a mean-field microkinetic model on r2SCAN+rVV10//rev-vdW-DF2 (worse than guessing on published processes) gives thermal ALD of Ru on Ru(101̄1) using RuO₄ and N₂H₄ (doses: 10 Pa for 2 s then 100 Pa for 10 s, with 5 s purges) (remark: this model missed its lab check; self-limited growth) a net per-cycle Ru growth at 400 °C of 5.1 atoms/nm².
a mean-field microkinetic model on optB88-vdW//rev-vdW-DF2 (worse than guessing on published processes) gives thermal ALD of RuSi on Ru/Si-terminated CsCl-type RuSi(110) from Ru(acac)2(CO)2, then SiHCl3, then H2 (doses: 10 Pa for 2 s then 100 Pa for 10 s then 100 Pa for 10 s, with 5 s purges, acac: acetylacetonate) (remark: this model missed its lab check; the model has no sink for the precursor's carbon, so any that stays limits growth; some by-products' volatility is assumed; saturation is unsure, as dense layers rebuild the surface; no growth of RuSi, with solid SiO2 favoured; that may be false, as this functional puts deposition too far uphill) a net per-cycle Ru growth at 200 °C of 0.00 atoms/nm² and a net per-cycle Si growth at 200 °C of 0.00 atoms/nm².